Simulation summary

GW (G0W0 from r2SCAN) predicts that LiMg4Os2H13 (No. 194) has a theoretical band gap of 5.10 eV.